Computed values

Task: estimate the DD-RSH-CAM result for a platinum interstitial defect (Pt_i) in antiferroelectric PZO (remark: this charge state isn't settled).
Answer: nearest-neighbor Pt-Pb distance (charge state -4) 2.56 Å